Computed values

When monocalcium aluminate (space group P2₁/m, #11) is calculated with r2SCAN (on a learned potential's structures, which DFT didn't relax again where its forces were small, with any size correction from that potential's own relaxations), the E_m (H_i, lowest-barrier path) is 0.558 eV.
We ran DFT-PBEsol on a (21-30)-oriented surface of Zr₂AlN MAX phase and found that its surface energy σ is 2.00 J m⁻².
We ran the RPA on parting layers (on PBEsol's orbitals, with r2SCAN+rVV10's spacing and relaxation) on InSiS₃ (space group P-31m, #162) and found that its ACFDT-RPA exfoliation energy E_exf is 14.9 meV Å⁻².
When Zr₂BS (space group P6₃/mmc, #194) is calculated with r2SCAN+rVV10, the bulk modulus B is 151 GPa.
When pyrochlore lead pyrotantalate (space group Fd-3m, #227) is calculated with DFT-r2SCAN, the heat of formation is -2.46 eV per atom.
When CaFeO(AsO₄) (space group C2/c, #15) is calculated with r2SCAN+U, the maximum atomic magnetic moment μ_max is 3.83 Bohr magnetons, the μ_0M_s is 0.00 T and the energy change from FM to the most stable non-FM ordering is -140 meV per magnetic atom.
We ran the study of doping limits (r2SCAN, against HSE06's band edges) on Ca2BiO2(AsO4) (space group Cmc21) and found that its n-type doping limit below the conduction band minimum is 1.13 eV and its p-type pinning energy relative to the VBM is 0.74 eV.
We ran DFT-r2SCAN on interstitial B in Hf₂V₂C₃ (space group C2/m, #12) and found that its single-atom boron binding energy in the host is -0.37 eV, its effective volume of one added boron atom is 4.5 Å3 and its Δμ_tot of the cell upon incorporation of a single B atom is 0.00 Bohr magnetons.
We ran HSE06+D3 on Cd(OH)F (space group Pmn21) and found that its heat of formation is -1.59 eV per atom.
We ran r2SCAN+rVV10 on LaAuZnAs2 (space group Cm) and found that its ρ is 8.23 g/cm^3, its signed distance to the hull of all other phases (positive above) is 42 meV atom⁻¹ and its crystal binding energy relative to isolated atoms is 3.98 eV per atom.
We ran r2SCAN+rVV10 on a (110)-oriented surface of AuSn₃Se₂ (space group I4/mmm, #139) and found that its surface energy σ is 0.42 J m⁻².
We ran r2SCAN+rVV10 on Na2ZnSiSe4 (space group I-4) and found that its ρ is 3.78 g/cm^3, its signed distance to the hull of all other phases (positive above) is 24 meV atom⁻¹ and its crystal binding energy relative to isolated atoms is 3.38 eV per atom.
When Li₄Ni₃Sn₃Nb₂O₁₆ (space group Cm, #8) is calculated with r2SCAN+U, the maximum atomic magnetic moment μ_max is 1.67 Bohr magnetons, the μ_0M_s is 0.00 T and the energy change from FM to the most stable non-FM ordering is -3 meV per magnetic atom.
We ran DFT-r2SCAN on a (31-1)-oriented surface of SrCaN₂ (space group C2/m, #12) and found that its surface energy σ is 0.59 J m⁻².
We ran r2SCAN, with a core hole on Na₂ZnBr₄ (space group Pnma, #62) (element: Br) and found that its mean Br 3d5/2 core-level binding energy from core-hole calculations is 66.95 eV and its span of 3d5/2 XPS binding energies over all bromine sites is 0.11 eV.
When Mo₄O₄(PO₄)₅ (space group Cc, #9) is calculated with r2SCAN+U, the cell volume per atom is 14.4 Å³ per atom.